The recoil ejection of NH3 from the surface of initially bare β-Si3N4(10-10), then modified (added HF: 6.8 per nm²) (kick to the intact NH$_3$ along the outward normal, no covalent anchoring, N sitting 0.69 Å lower than the highest atom, cell area 1.32 nm², 0 K) was studied in PBEsol on r2SCAN geometries (remark: not checked against measurements), where its unrelaxed removal energy of neutral NH$_3$ (all atoms fixed) equals 0.55 eV.

Within r2SCAN+rVV10 on r2SCAN geometries, the recoil ejection of F from the surface of HF-modified H-Si(111) (originally one H on each top Si, 1.7 HF/nm² added) (1.15 nm² slab at 0 K, F launched along the outward normal from 0.10 Å below the top atom, 1 bond to substrate Si) (remark: the same calculation in r2SCAN missed its lab check on differences between elements' cohesive energies) is found to have a rigid dissociation energy for loss of neutral F (no atoms relaxed) of 6.61 eV.

The recoil ejection of O from the surface of bare bixbyite In2O3(111) (kick along the outward normal to the O atom, which has 3 O-In bonds to the surface and is outermost, 1.78 nm² cell at 0 K) was studied in HSE06 on r2SCAN geometries (remark: not checked against measurements; not converged with the k-mesh), where its rigid dissociation energy for loss of neutral O (no atoms relaxed) equals 5.80 eV.

The recoil ejection of TiF from the surface of initially clean TiN(100) surface with F added to a coverage of 2.8 × 10¹⁴ cm⁻² (surface-normal impulse toward the vacuum on all of TiF, linked to the slab by 5 Ti–N bonds, its Ti located 1.82 Å below the uppermost atom, 0.71 nm² cell at 0 K) was studied in PBEsol on r2SCAN geometries (remark: not checked against measurements), where its unrelaxed removal energy of neutral TiF (all atoms fixed) equals 9.22 eV.

Within DFT-r2SCAN, the recoil ejection of Al from the surface of AlN(10-10), with one F on each top Al and one H on each top N (kick along the outward normal to the Al atom, which has 4 Al-N bonds to the surface and lies 2.45 Å below the highest atom, 0.93 nm² cell at 0 K) (remark: not checked against measurements) is found to have a rigid dissociation energy for loss of neutral Al (no atoms relaxed) of 13.99 eV.

Within PBEsol on r2SCAN geometries, the recoil ejection of AlCl from the surface of initially bare Al(111), then modified (added Cl: 1.2 per nm²) (kick along the outward normal to the group fragment of 1 Al and 1 Cl as a whole, which has 6 Al-Al bonds to the surface and whose Al lies 2.18 Å below the highest atom, 0.83 nm² cell at 0 K) (remark: the same calculation in r2SCAN missed its lab check on differences between elements' cohesive energies) is found to have a frozen-atom removal energy (to take neutral fragment of 1 Al and 1 Cl far away with every atom frozen) of 2.56 eV.

Within r2SCAN+rVV10 on r2SCAN geometries, the recoil ejection of Zr from the surface of initially bare monoclinic ZrO2(-111), then modified (O replaced by 2 F: 3.0 per nm²) (kick along the outward normal to the Zr atom, which has 4 Zr-O and 3 Zr-F bonds to the surface and lies 1.76 Å below the highest atom, 1.33 nm² cell at 0 K) (remark: not checked against measurements; the free atom's calculated spin isn't the real one's) is found to have a rigid dissociation energy for loss of neutral Zr (no atoms relaxed) of 25.35 eV.

The recoil ejection of Si(OH)2 from the surface of amorphous SiO$_2$ with 2.1 OSiMe3/nm² and 2.1 OH/nm² (surface-normal impulse toward the vacuum on all of Si(OH)$_2$, linked to the slab by 2 Si–O bonds, its Si located 4.83 Å below the uppermost atom, 1.45 nm² cell at 0 K) was studied in r2SCAN+rVV10 on r2SCAN geometries (remark: not checked against measurements; a learned potential made the glass), where its unrelaxed removal energy of neutral Si(OH)$_2$ (all atoms fixed) equals 11.20 eV.

The recoil ejection of CuO from the surface of pristine Cu(111) after an uptake of 6.1 O atoms nm⁻² (kick along the outward normal to the group CuO as a whole with ligands that it shared with its neighbours, which has 9 Cu-Cu and 2 O-Cu bonds to the surface and whose Cu lies 1.13 Å below the highest atom, 0.66 nm² cell at 0 K) was studied in DFT-r2SCAN (remark: this method missed its lab check on differences between elements' cohesive energies), where its unrelaxed removal energy of neutral CuO (all atoms fixed) equals 6.01 eV.

The recoil ejection of V from the surface of (100) face of VN with no adsorbed species (V sitting 0.33 Å below the top atom, 5-fold coordinated to substrate N, kicked straight out along the normal, lateral cell area 0.67 nm², 0 K) was studied in DFT-r2SCAN (remark: not checked against measurements; r2SCAN probably overstates the slab's magnetism; the free atom's calculated spin isn't the real one's), where its rigid dissociation energy for loss of neutral V (no atoms relaxed) equals 8.02 eV.

Within PBEsol on r2SCAN geometries, the recoil ejection of H2S from the surface of single-layer MoS$_2$ loaded with 8.6 nm⁻² of added H (recoil group: whole H$_2$S, direction: outward normal, surface attachment: 1 S-Mo bond, depth of group's S below highest atom: 0.66 Å, cell: 1.40 nm², temperature: 0 K) (remark: not checked against measurements) is found to have an unrelaxed removal energy of neutral H$_2$S (all atoms fixed) of 0.76 eV.

Within r2SCAN+rVV10 on r2SCAN geometries, the recoil ejection of W from the surface of pristine W(110) after an uptake of 10.6 O atoms nm⁻² (W kicked along the outward surface normal, bonded to the surface by 10 W-W and 3 W-O bonds, 1.16 Å beneath the topmost atom, 0.85 nm² supercell, T = 0 K) (remark: the same calculation in r2SCAN missed its lab check on differences between elements' cohesive energies; the free atom's calculated spin isn't the real one's) is found to have a rigid dissociation energy for loss of neutral W (no atoms relaxed) of 13.04 eV.